Crystal; System; Functional; Remark; Switching barrier [meV per 4-atom cell]
SnS-structured monolayer SnSiSeTe with Si and Te uppermost and Sn and Se lowermost; uniform polarization switching, lattice not relaxed along the path; GGA-PBEsol; not checked against measurements; 8.97